La₇Mo₇O₃₀ (space group R3̄), neutral vacant oxygen site, 18f site at (0.1, 0.24, 0.64), O-rich conditions by r2SCAN+U => formation energy 3.66 eV
garnet-type Ca₃Zn₃Te₂O₁₂, neutral vacant calcium site, μ_Ca at the Ca-rich limit by DFT-r2SCAN => formation energy 10.88 eV
CoFeRh₄S₈ (space group F4̄3m), neutral vacant iron site, μ_Fe at the Fe-rich limit by DFT-r2SCAN => formation energy 1.29 eV
Ag₃AsS₄ (space group Pmn2₁), neutral vacant sulfur site, Wyckoff position 2a at (0, 0.81, 0.15), S-rich limit by DFT-r2SCAN => formation energy 0.61 eV
Gd₅Lu₃O₁₂ (space group I2₁2₁2₁), neutral vacant lutetium site, Wyckoff position 4a at (0.53, 0, 0.25), Lu-rich limit by DFT-r2SCAN => formation energy 13.67 eV
Hf₆NiSb₂ (space group P6̄2m), neutral vacant hafnium site, 3f site (0.4, 0, 0), under Hf-rich conditions by DFT-r2SCAN => formation energy 2.65 eV
NaOH (space group P2₁/m), neutral vacant hydrogen site, μ_H at the H-rich limit by r2SCAN+rVV10 (remark: Another defect let the crystal relax to a form that is 4 meV per atom lower, so the crystal is unstable at 0 K, and these numbers are for the undistorted form) => formation energy 2.59 eV
Eu2HoTaO6 (space group P21/c), neutral O vacancy, site 4e at 0.17 0.03 0.26, O-rich by DFT-r2SCAN => formation energy 6.89 eV
ZrRhSn (space group P6̄2c), neutral vacant zirconium site, μ_Zr at the Zr-rich limit by DFT-r2SCAN => formation energy 3.06 eV
CrRh₃ (space group Pm3̄m), neutral vacant rhodium site, μ_Rh at the Rh-rich limit by DFT-r2SCAN => formation energy 2.12 eV
Hf₇ZrO₁₆ (space group I4̄m2), neutral vacant zirconium site, μ_Zr at the Zr-rich limit by DFT-r2SCAN => formation energy 14.26 eV
α-CrPO₄, neutral vacant chromium site, Wyckoff position 8g (0.25, 0.13, 0.25), Cr-rich limit by r2SCAN+U => formation energy 9.23 eV
Ni₂B (space group I4/mcm), neutral vacant nickel site, μ_Ni at the Ni-rich limit by DFT-r2SCAN => formation energy 1.48 eV
Ag₆AuSn₂ (space group C2/c), neutral vacant gold site, μ_Au at the Au-rich limit by DFT-r2SCAN => formation energy 0.74 eV
PrNi4B (space group P6/mmm), neutral Ni vacancy, site 2c at 1/3 2/3 0, Ni-rich by DFT-r2SCAN => formation energy 0.96 eV
BaY₂O₄ (space group Pnma), neutral vacant oxygen site, Wyckoff 4c, x = 0.38, y = 0.25, z = 0.52, oxygen-rich by DFT-r2SCAN => formation energy 7.01 eV
Lu₃Ga₅O₁₂ (space group Ia3̄d), neutral vacant oxygen site, μ_O at the O-rich limit by DFT-r2SCAN => formation energy 4.91 eV
apatite-type Sr₅V₃O₁₂F, neutral vacant fluorine site, μ_F at the F-rich limit by DFT-r2SCAN => formation energy 6.39 eV
GaAl₃P₄ (space group P4̄3m), neutral vacant phosphorus site, μ_P at the P-rich limit by DFT-r2SCAN => formation energy 4.51 eV
La₃Ni (space group Pnma), neutral vacant nickel site, μ_Ni at the Ni-rich limit by DFT-r2SCAN => formation energy 0.91 eV
MgB₂C₂ (space group Cmce), neutral vacant magnesium site, 8f site at (0, 0.22, 0.49), Mg-rich conditions by DFT-r2SCAN => formation energy 2.82 eV
tungstenite (WS₂) (space group P6₃/mmc), neutral vacant tungsten site, μ_W at the W-rich limit by r2SCAN+rVV10 => formation energy 6.69 eV
ZrSe₃ (space group P2₁/m), neutral vacant selenium site, Wyckoff 2e, x = 0.04, y = 0.25, z = 0.83, selenium-rich growth conditions by r2SCAN+rVV10 => formation energy 0.64 eV
CrCoP (space group Pnma), neutral vacant chromium site, μ_Cr at the Cr-rich limit by DFT-r2SCAN => formation energy 0.73 eV